Calculated properties

formula & symmetry & case & method & remark & substitution energy [eV] \\
\hline
TiNb$_2$MoSi$_8$ & C222, No. 21 & In replacing Si (next to 1 Mo, 3 Nb, 9 Si and 1 Ti), 1 in 16 & r2SCAN meta-GGA & - & 1.52 \\
Cu2ZnSnSe4 & I-42m & S substituting for Se, 1 in 16 & DFT (PBEsol) & - & -0.22 \\
SnSi3Ge4 & Amm2 & As substituting for Ge (next to 2 Si and 2 Sn), 1 in 16 & DFT (PBE) & doubtful & 0.15 \\
TiCrB4 & P6/mmm & Hf substituting for Ti, 1 in 4 & DFT (PBEsol) & - & 0.53 \\
RhO$_2$ & P4$_2$/mnm, No. 136 & F replacing O, 1 in 16 & DFT (PBE) & - & -0.64 \\
Ba$_2$SnO$_4$ & I4/mmm, No. 139 & Ge replacing Sn, 1 in 5 & DFT (PBE) & - & 0.29 \\
LiScS$_2$ & R-3m, No. 166 & O replacing S, 1 in 26 & RPBE & doubtful: it includes the strain energy of another functional's geometry & -2.00 \\
RuAl & R-3m & Sn substituting for Al, under -1.5% of biaxial strain in the (111) plane, 1 in 16 & DFT (PBEsol) & - & 1.33 \\
Cd$_3$S$_2$Se & Cm, No. 8 & Te replacing Se (site 1 of 2), 1 in 6 & DFT (PBEsol) & - & 0.57 \\
Ga$_2$AlN$_2$As & P3m1, No. 156 & Mg replacing Al, 1 in 4 & PET-MAD-S 1.6 (machine-learned potential) & - & -0.11 \\
LaYAuCuO$_4$ & P-6m2, No. 187 & Mn replacing Cu, 1 in 6 & DFT (PBEsol) & - & 0.21 \\
NbMoCN & P3m1 & W substituting for Nb, 1 in 9 & DFT (PBE) & - & 0.78 \\
PtSeTe & P3m1, No. 156 & Br replacing Se, 1 in 9 & rev-vdW-DF2 & doubtful: it includes the strain energy of another functional's geometry & 0.14 \\
W$_3$GeSi$_5$ & Cm, No. 8 & In replacing Si (site 5 of 5), 1 in 15 & DFT (PBE) & - & 2.17 \\
Ga$_4$Al$_2$As$_5$N & Pm, No. 6 & Ge replacing Ga (site 2 of 4), 1 in 8 & DFT (PBE) & doubtful: it includes the strain energy of another functional's geometry & 0.77 \\
Ge4SSeTe2 & Pm, monoclinic & As replacing Se (As_Se), 1 in every 4 substituted & PET-OMAD-S (machine-learned potential) & - & 0.57 \\